Computed values

the aqueous cleavage of the Hf-O bond of Hf(OH)3-OHf(OH)3 (a cluster model of HfO2) by H3PO4 (3 further explicit waters, etchant at 1 mol/L, a path on which the metal first binds the new group) was studied in r2SCAN-D4/SMD//B3LYP-D4 (remark: this method missed its lab check; the change with temperature is unreliable; a lower path may exist; the metal has fewer neighbors than in many solids, so may react far more easily than its film; the metal may hold too few waters; ωB97M-V's barriers on metals are below measured ones; forms with a further bridge, which can be much lower, were left out), where its log10 of the Eyring rate per bond in s⁻¹ (80 °C, 1 mol/L of etchant) equals 5.3 and its log10 of the Eyring rate per bond in s⁻¹ (160 °C, 1 mol/L of etchant) equals 6.8.

polar orthorhombic (Pca21) Hf0.5Zr0.5O2 with Bi on 18.8% of the cation sites and compensating vacancies on 4.69% of the O sites (stress-free, one quasi-random Hf13Zr13Bi6O61 cell) was studied in hybrid DFT (HSE06) (remark: not checked against measurements), where its mean optical permittivity equals 4.78.

the reaction 3 Ir(CH2CHCH2)(CO)3(g) + 10 SiH3Cl(g) → Ir3Si5(s) + 3 CH3CHCH2(g) + 5 SiCl2(g) + 9 CO(g) + 27/2 H2(g) was studied in optB88-vdW//rev-vdW-DF2 (remark: this method missed its lab check, putting depositions too far uphill), where its electronic reaction energy equals 5.37 eV, its reaction free energy with each gas at 1 bar (200 °C) equals -6.19 eV, its reaction free energy with each gas at 1 bar (300 °C) equals -8.40 eV and its reaction free energy with each gas at 1 bar (400 °C) equals -10.59 eV.

D022 niobium trialuminide (D0₂₂ phase) was studied in LAK (remark: not checked against measurements), where its ballistic conductance per area (across the (001) plane) equals 0.105 ×10¹⁵ S/m², its ballistic conductance per area (across the (100) plane) equals 0.0827 ×10¹⁵ S/m², its ballistic conductance per area (across the (110) plane) equals 0.0806 ×10¹⁵ S/m², its ballistic conductance per area (across the (101) plane) equals 0.0911 ×10¹⁵ S/m², its ballistic conductance per area (across the (111) plane) equals 0.0866 ×10¹⁵ S/m² and its ballistic conductance per area (mean over all planes) equals 0.0942 ×10¹⁵ S/m².

Within rev-vdW-DF2 + harmonic transition-state theory, inward N diffusion at Rh(111) (N areal density 1.8 nm⁻², from the energetically preferred site in the top 2.15 Å to that 2.15–4.3 Å below the surface) is found to have a log10 of the rate constant in s⁻¹ (200 °C) of -14.7, a log10 of the rate constant in s⁻¹ (300 °C) of -9.9 and a log10 of the rate constant in s⁻¹ (400 °C) of -6.5.

Within r2SCAN+rVV10, BuPO3H2 adsorbed on TiN(111), with a full layer of O in the places of the next N (coverage 0.68 per nm², intact) (remark: an idealized termination; at best metastable, as a reacted form is lower in r2SCAN+rVV10; a bond of the surface opens) is found to have a shortest bond from adsorbate O to surface Ti of 1.91 Å, a shortest hydrogen bond (O-H···O, from the adsorbate's H to the acceptor) of 1.44 Å, a largest change in O-H bond length on adsorption of 0.090 Å, a largest change in P-O bond length on adsorption of 0.073 Å and a largest change in P-C bond length on adsorption of -0.013 Å.

Br substituting for S in free-standing monolayer GaS was studied in r2SCAN+rVV10 (remark: not checked against measurements), where its formation energy when neutral (from solid Br and α-S) equals 1.82 eV.

Hf5Rh2In4 (space group Pbam) (r2SCAN structure, axes c < a < b) was studied in PBEsol + Boltzmann transport with a constant mean free path (remark: the same calculation in r2SCAN missed its lab check; the mean Hall coefficient's sign depends on the scattering that is assumed; may not be converged; so anisotropic that a polycrystal's value can lie far from the mean), where its apparent carrier density from the size of the mean Hall coefficient at 295 K equals 0.582 ×10²² cm⁻³ and its Hall mobility at 295 K per nm of mean free path equals 3.14 cm²/(V s).

Within r2SCAN+rVV10, a neutral Sn atom on Ga's site in H-covered GaN(0001)-2×2 with N adatoms (1.05 nm² cell) (remark: this method missed its lab check; the dopant has lost some of that site's bonds; the polar slab has an unscreened field) is found to have a segregation energy from the fifth atomic layer to the third atomic layer (negative if favourable) of -0.95 eV.

An O atom (bonded to 1 In, 1 Ga and 1 Zn; 1.74 Å from the defect) at interstitial H (charge -1; as a hydroxyl; nearest metals Ga at 2.4 Å, Zn at 2.5 Å, Zn at 2.6 Å, In at 2.7 Å and In at 2.8 Å) in amorphous InGaZnO4 generated with a cooling rate of 3 K/ps was studied in DFT (r2SCAN) (remark: not checked against measurements; a learned potential made the glass; metals trap two of the electrons, and in HSE06 such forms are almost never as stable as charge +1; includes a lasting rearrangement of the glass; without the cell's charged background, about 0.2 eV higher per unit of positive charge; with the core hole its sign may differ), where its initial-state O 1s binding-energy shift (relative to its element's mean in the defect-free film) equals -0.13 eV and its initial-state O 1s binding-energy shift (relative to the same atom without the defect) equals 0.23 eV.

Within DFT (r2SCAN), an arsenic substitutional on silicon paired with a carbon substitutional on oxygen in quartz (silica) (space group #154) (charge state -1) (remark: such values missed their lab check) is found to have an initial-state O 1s binding-energy shift from the perfect crystal (one atom 3.6 Å from the defect's centre) of -0.88 eV, an initial-state O 1s binding-energy shift from the perfect crystal (one atom 3.7 Å from the defect's centre, the lower in value of 2 sorts there) of -0.86 eV, an initial-state O 1s binding-energy shift from the perfect crystal (one atom 3.7 Å from the defect's centre, the higher in value of 2 sorts there) of -0.75 eV and an initial-state O 1s binding-energy shift from the perfect crystal (one atom 3.9 Å from the defect's centre) of -0.85 eV.

a regular C-C bond with added 2 H near the interface of SiO2 on the polar faces of 4H-SiC (model 4) (d = 1.1 Å into 4H-SiC, interface 1: SiO2/Si-face 4H-SiC(0001)) was studied in DFT (r2SCAN) (remark: one site in one model; the defect moves or rebonds away from this site; not checked against measurements), where its binding energy (positive if bound) relative to 2 free H atoms (charge +2 before and after) equals 5.35 eV, its binding energy (positive if bound) relative to 2 free H atoms (charge +1 before and after) equals 5.44 eV, its binding energy (positive if bound) relative to 2 free H atoms (charge 0 before and after) equals 4.75 eV, its binding energy (positive if bound) relative to 2 free H atoms (Fermi level at the VBM of 4H-SiC) equals 4.75 eV, its binding energy (positive if bound) relative to 2 free H atoms (Fermi level at mid-gap of 4H-SiC) equals 4.75 eV and its binding energy (positive if bound) relative to 2 free H atoms (Fermi level at the CBM of 4H-SiC) equals 4.75 eV.

Within optB88-vdW//rev-vdW-DF2, the reaction cyclo[C(CH2CH3)CHCH(O)CHCH]* → (EtCp)* + O* on Ru(10-11) (remark: not checked against measurements) is found to have a reaction energy (each species adsorbed separately) of -1.11 eV.

Within PBEsol at r2SCAN's lattice, an oxygen substitutional on carbon paired with a sulfur substitutional on carbon in 4H-silicon carbide (4H polytype, charge +2, C1 symmetry, local vibrational mode: the only one, in a phonon gap) (remark: its lab check passed, but had no case like this) is found to have a harmonic wavenumber of 658 cm-1.

MoCl5 adsorbed on a full inhibitor layer of butanethiol (bound by BuSH + OH* → C4H9S* + H2O; 5.6 per nm²) on Cu2O(100) with a bridging OH density of 5.6 nm⁻², as a model of the native oxide on Cu (surface cell area 1.43 nm²) was studied in r2SCAN+rVV10 (remark: the adsorbed precursor is ionized, so this holds only at about one per cell), where its shortest distance from the molecule's Cl to an inhibitor's H equals 2.68 Å, its height of the precursor's Mo above the undisturbed layer's top heavy atom equals 2.9 Å and its net Bader charge of the adsorbed molecule equals -0.49 e.

The reaction BCl3(g) → BCl2* + Cl* (dissociative adsorption) at two neighbouring atoms of a step's edge (bare Si and bare Si) on H-covered Si(001)-(2×1) with unrebonded SB step edges, apart from the reacting sites (4.73 nm² supercell) was studied in r2SCAN+rVV10, where its zero-point correction to the adsorption energy before reaction equals 0.01 eV and its zero-point correction to the reaction energy (from the separated reactants to the product) equals 0.03 eV.